Computed values

DFT (r2SCAN) gives the (111) surface of Heusler Ni2ZrIn (Fm-3m) (ending in Ni over In) an E_vac − E_F of 4.07 eV.

hybrid DFT (HSE06) gives interstitial sulfur diffusion in bixbyite scandium oxide (doubly negative) (remark: In r2SCAN a form with the displaced host atom further from the guest, or the host further rearranged, lies up to 1.1 eV below the lowest compact form) a 3D migration barrier of 1.71 eV.

r2SCAN with HSE06 band edges gives substitutional magnesium on the indium site in monoclinic Bi3In5S12 (C2/m) (direct coordinates 0 0 0.5, Wyckoff symbol 2c) a (+/-) transition level above the valence band of 0.12 eV and a (+/-) transition level below the conduction band of 1.98 eV.

hybrid DFT (HSE06) predicts that a random mixed crystal of Ba2.7Sr0.3V2O8 (R-3m) has a separation between the VBM and the conduction-band edge close to wave vector (0.38, 0, 1.13) of 5.45 eV and a gap from the valence-band maximum to the Γ-point conduction-band edge of 5.64 eV.

RPA+ on HSE06's orbitals gives interstitial zirconium diffusion in β-silicon nitride (doubly positive, unpaired electrons: 2) (remark: this method missed its lab check) an energy barrier to migration along [0 0 1] of 0.70 eV.

hybrid DFT (HSE06) gives a pair made of substitutional fluorine on the oxygen site and a silicon monovacancy in orthorhombic disilicon dinitride oxide (Si2N2O) (Cmc21) (remark: the host may rearrange around F_O–v_Si(+1); shallow levels aren't counted) a max. stable charge state of 1 e.

r2SCAN with HSE06 band edges predicts that interstitial polonium in cubic polonium dioxide (PoO2) (Fm-3m) has an unpaired-electron count n_unp at a net charge of +6 of 0.00, an unpaired-electron count n_unp at a net charge of +5 of 1, an unpaired-electron count n_unp at a net charge of +4 of 0.00 and an unpaired-electron count n_unp at a net charge of +2 of 0.00.

PBE0 predicts that a pair made of substitutional arsenic on the germanium site and substitutional nitrogen on the oxygen site in tetragonal germanium dioxide (remark: As_Ge–N_O(+4) has rearranged away from the named sites; As_Ge–N_O(+4) may not be converged) has a (4+/+) transition level above the valence band of 0.62 eV.

DFT (r2SCAN) gives the (001) surface of V3Mn2Ru (P4/mmm) (ending in half a plane of Ru over V) an average surface stress (f_xx + f_yy)/2 (positive in tension) of 2.3 N/m.

r2SCAN with HSE06 band edges gives substitutional aluminum on the germanium site in tetragonal Cd2GeP4Sn (I-4) a (+/0) donor level above the valence band of 0.00 eV, a donor ionization energy (+/0) of 1.40 eV, an acceptor ionization energy (0/-) of 0.03 eV and a (0/-) acceptor level below the conduction band of 1.37 eV.

DFT (r2SCAN) predicts that the (100) surface of cubic AuMn3N (Pm-3m) (terminated by Mn2N over MnAu) has an E_vac − E_F of 3.72 eV.

r2SCAN with HSE06 band edges predicts that O vacancy in BaY4Si5O17 (P21/m) (site 2a at 0 0 0, in the growth that favours it most) (remark: further charges may be stable) has a defect formation enthalpy with the Fermi energy at midgap of -0.06 eV.

r2SCAN+rVV10 with HSE06 band edges predicts that substitutional zirconium on the lanthanum site in orthorhombic AgBaLaSSe2 (Cmcm) (in the growth limit that most favours this defect) (remark: further charges may be stable) has a defect formation enthalpy with the Fermi energy at midgap of 0.72 eV.

hybrid DFT (HSE06) gives interstitial oxygen in orthorhombic BaGa4O7 (Pmn21) (remark: further charges may be stable) a (+/0) donor level above the valence band of 1.89 eV, a donor ionization energy (+/0) of 2.69 eV, a (0/2-) transition level above the valence band of 2.57 eV and a (0/2-) transition level below the conduction band of 2.01 eV.

r2SCAN+rVV10 with HSE06 band edges predicts that a lithium monovacancy in rhombohedral lithium hexachloroniobate (LiNbCl6) (R-3) (remark: The perfect crystal gains by a distortion that a defect or a carrier set off in another calculation, so it is probably unstable at 0 K, and these numbers are for the undistorted form) has an unpaired-electron count n_unp at a net charge of +1 of 0.00, an unpaired-electron count n_unp at a net charge of 0 of 1 and an unpaired-electron count n_unp at a net charge of -1 of 0.00.

r2SCAN+U gives the (101) surface of orthorhombic BaCoO6Se2 (Pnma) (terminated by Ba over 2 O) a local magnetic moment of the topmost Co atoms of 2.58 μ_B.

r2SCAN+rVV10 predicts that the (106) surface of tellurite (tellurium dioxide) (terminated by 0.5 O (out of TeO) over Te0.5O0.5 (out of TeO2), a half-occupied layer of O, 0.5 O (out of TeO2), 0.5 Te (out of TeO), a half-occupied layer of TeO, a half-occupied layer of TeO2, a half-occupied layer of O, a half-occupied layer of O, a half-occupied layer of TeO2, a half-occupied layer of TeO, Te0.5O (out of TeO), TeO1.5 (out of TeO2), O, a half-occupied layer of O, Te0.5O1.5 (out of TeO2), TeO0.5 (out of TeO) and TeO) has an average surface stress (f_xx + f_yy)/2 (positive in tension) of 0.4 N/m.

hybrid DFT (HSE06) predicts that a pair made of substitutional titanium on the hafnium site and a silicon monovacancy in hafnon (hafnium silicate) (remark: Ti_Hf–v_Si can rearrange into a lower defect; v_Si can rearrange into a lower defect) has an association energy for (Ti(Hf)-V(Si))[-] from Ti(Hf)[0] + V(Si)[-] (energy cost of separating the pair) of 0.87 eV and an association energy for (Ti(Hf)-V(Si))[3-] from Ti(Hf)[0] + V(Si)[3-] (energy cost of separating the pair) of 1.30 eV.

r2SCAN+rVV10 gives the (121) surface of Ba2SrSnO (Imma) (ending in BaSr over Ba2Sn2O2) a surface energy σ of 0.70 J m-2.

DFT (r2SCAN) predicts that the (111) surface of orthorhombic yttrium scandate (YScO3) (Ibca) (terminated by O over 2 O, from the bulk band edges) has a CBM depth below vacuum of 1.71 eV.

DFT (r2SCAN) gives the (100) surface of orthorhombic S4Sc2Sr (Pnma) (terminated by Sr over S, from the bulk band edges) a VBM depth below vacuum of 4.75 eV.

DFT (r2SCAN) predicts that the (001) surface of triclinic Cu3La8O16 (P1) (terminated by Cu2O2 over 2 O and, on the other side, terminated by 2 O over 2 La) has a mean surface energy γ of 0.91 J m-2 and a mean tensile surface stress averaged over in-plane directions of 0.1 N/m.

DFT (r2SCAN) gives interstitial beryllium diffusion in β-gallium oxide (doubly positive) a migration energy (E_m) parallel to [0 1 0] of 0.85 eV, an activation barrier for migration along the (2 0 -1) plane (upper bound) of 1.45 eV and an E_m (3D, upper bound) of 1.54 eV.

DFT (r2SCAN) gives the (100) surface of orthorhombic GaPdSc (Pnma) (terminated by Sc over Ga) a surface energy σ of 1.48 J m-2.

DFT (r2SCAN) gives an isolated La solute atom in tetragonal Ba2Nb5O9 (P4/mmm) (remark: it replaces Ba; with a chemical potential of -3.02 eV for the replaced atom) a solution energy referenced to the solute's elemental chemical potential of -2.68 eV.

r2SCAN+rVV10 with HSE06 band edges predicts that interstitial tungsten in 3R-tungsten diselenide (R3m) (in the growth limit that most favours this defect) (remark: further charges may be stable) has a formation energy in the +4 charge state with the Fermi level at the valence band maximum of 5.22 eV, a formation energy in the +3 charge state with the Fermi level at the valence band maximum of 4.35 eV, a formation energy in the +2 charge state with the Fermi level at the valence band maximum of 4.28 eV, a formation energy in the +1 charge state with the Fermi level at the valence band maximum of 4.67 eV and a formation energy in the 0 charge state with the Fermi level at the valence band maximum of 5.55 eV.

r2SCAN+rVV10 predicts that the (021) surface of BaSrMgAsP (Cmc21) (ending in half a plane of BaSrAs over As and, on the other side, ending in half a plane of BaSrAs over SrP) has a mean surface energy γ of 0.94 J m-2 and a mean tensile surface stress averaged over in-plane directions of 0.1 N/m.

r2SCAN with HSE06 band edges predicts that substitutional barium on the potassium site in monoclinic K3NaO6Th2 (C2/c) (on the 8f position with (x, y, z) = (0.23, 0.08, 0.5)) (remark: further charges may be stable) has an unpaired-electron count n_unp at a net charge of +1 of 0.00 and an unpaired-electron count n_unp at a net charge of 0 of 1.

r2SCAN with HSE06 band edges gives a gallium monovacancy in triclinic GaPS3Se (P1) (remark: further charges may be stable) a (2-/3-) triple acceptor level above the valence band of 2.10 eV and a (2-/3-) triple acceptor level below the conduction band of 1.04 eV.

r2SCAN+rVV10 with HSE06 band edges predicts that Tb on Nd's site in TlNdS2 (R-3m) (in the growth that favours it most) has a formation energy in the 0 charge state with the Fermi level at the valence band maximum of 0.04 eV.

r2SCAN with HSE06 band edges gives an indium monovacancy in monoclinic BaIn2O4 (P21/m) (2e site (0.84, 0.25, 0.89)) a (3+/2+) triple donor level above the valence band of 0.18 eV, a (3+/2+) triple donor level below the conduction band of 3.52 eV, a (2+/+) double donor level above the valence band of 0.63 eV, a (2+/+) double donor level below the conduction band of 3.07 eV, a (+/0) donor level above the valence band of 0.86 eV and a donor ionization energy (+/0) of 2.84 eV.

r2SCAN with HSE06 band edges predicts that substitutional molybdenum on the tungsten site in monoclinic tungsten trioxide (WO3) (P21/c) (remark: Its formation energy is below zero at every Fermi level, so either the crystal takes up this defect in bulk, or a competing phase that would limit it isn't listed) has an unpaired-electron count n_unp at a net charge of +2 of 0.00, an unpaired-electron count n_unp at a net charge of 0 of 0.00, an unpaired-electron count n_unp at a net charge of -1 of 1 and an unpaired-electron count n_unp at a net charge of -2 of 0.00.